α-cristobalite SiO2(101) with 4.9 single silanols per nm², band of the bend of OH bonded to Si (the lower in wavenumber of 2 such; one mode per cell) at the reacting site after the step O-H* + SiMe2(NMe2)2 → O-SiMe2(NMe2)* + HNMe2, 1.6 nm² cell
functional: GGA-PBEsol
remark: not checked against measurements; the product may have lower forms
infrared intensity I⊥ (per cell, field perpendicular to the surface plane): 19 km/mol

β-Si3N4(0001) with 6.0 NH2 and 6.0 NH per nm², band of the rock of CH3 bonded to C (mixed with the twist of CH2 bonded to C and Si; one mode per cell) at the reacting site after the step N-H* + Si(nPr)(OMe)3 → N-Si(nPr)(OMe)2* + MeOH, 1.5 nm² cell
functional: r2SCAN+rVV10
remark: not checked against measurements; the product may have lower forms
infrared intensity I⊥ (per cell, field perpendicular to the surface plane): 0.6 km/mol

amorphous InGaZnO4 with 6.9 OH per nm², band of the O-H stretch of hydrogen-bonded OH bonded to two Zn (one mode per cell) at the reacting site after the step O-H* + WF6 → O-WF5* + HF, 1.2 nm² cell
functional: GGA-PBEsol
remark: not checked against measurements; one small patch, and a learned potential made the glass; the product may have lower forms
infrared intensity I⊥ (per cell, field perpendicular to the surface plane): 110 km/mol

hydroxylated w-ZnO(0001) with a bridging OH density of 5.6 nm⁻², band of the torsion of OH bonded to Zn (one mode per cell) at the reacting site after the step O-H* + HfCl4 → O-HfCl3* + HCl, A_cell = 1.1 nm²
functional: rev-vdW-DF2
remark: not checked against measurements; the slab has an unscreened polarization field; the product may have lower forms; less sure, as it couples to atoms that were held
infrared intensity I⊥ (per cell, field perpendicular to the surface plane): 12 km/mol

hydroxylated monoclinic HfO2(-111), with 2.3 terminal OH and 2.3 bridging OH per nm², band of the antisymmetric Hf-O stretch of O bonded to three Hf and Ru (mixed with the Hf-O stretch of O bonded to two Hf and Ru; the lower in wavenumber of 2 such; 2 modes per cell) at the reacting site after the step O-H* + RuCp2 → O-Ru(C5H5)* + CpH, 1.3 nm² cell
functional: rev-vdW-DF2
remark: not checked against measurements; the product may have lower forms
infrared intensity I⊥ (per cell, field perpendicular to the surface plane): 14 km/mol

otherwise hydrogen-terminated Si(110) surface, band of the Ge-Cl stretch of Cl bonded to Ge (one mode per cell) at the reacting site after the step SiHCl3(g) → SiHCl2* + Cl* (at two bonded surface atoms (bare Ge and bare Ge)), A_cell = 1.3 nm²
functional: r2SCAN+rVV10
remark: not checked against measurements; the product may have lower forms
infrared intensity I⊥ (per cell, field perpendicular to the surface plane): 4.1 km/mol

hydroxylated (0001) surface of α-Al2O3 at a bridging OH coverage of 15.3 nm⁻², band of the skeletal bend at C bonded to three C and Ru (mixed with the C-C stretch of CH2 bonded to two C; rock of CH3 bonded to C; the higher in wavenumber of 2 such; one mode per cell) at the reacting site after the step O-H* + Ru(EtCp)2 → O-Ru(EtCp)* + EtCpH, A_cell = 1.4 nm²
functional: GGA-PBEsol
remark: not checked against measurements; the product may have lower forms; rough, from few k-points
IR intensity per cell summed over both in-plane directions: 3.2 km/mol

bare Ru(0001), band of the symmetric N-C stretch of CH3 bonded to N (one mode per cell) at the reacting site before the step NMe2* → NMe* + CH3* (earlier: NMe2 is adsorbed alone), 1.0 nm² cell
functional: r2SCAN+rVV10
remark: not checked against measurements
infrared intensity I⊥ (per cell, field perpendicular to the surface plane): 5.9 km/mol

otherwise H-terminated Si0.25Ge0.75(001)-(2×1), band of the symmetric Si-B stretch of BH2 bonded to two Si (one mode per cell) at the reacting site after the step B2H6(g) → BH3* + BH3(g) (at the two atoms of one dimer (bare Si and bare Si)), A_cell = 2.5 nm²
functional: r2SCAN+rVV10
remark: not checked against measurements; the product may have lower forms
infrared intensity I⊥ (per cell, field perpendicular to the surface plane): 0.3 km/mol

zinc-blende ZnS(110) with 1 ML of H2S (one per surface Zn), one-third dissociated into SH and H, band of the rock of SH2 bonded to Zn (the lower in wavenumber of 2 such; 2 modes per cell) at the reacting site after the step S-H* + MoO2Cl2 → S-MoO2Cl* + HCl, A_cell = 1.2 nm²
functional: r2SCAN+rVV10
remark: not checked against measurements; the product may have lower forms
infrared intensity I⊥ (per cell, field perpendicular to the surface plane): 0.3 km/mol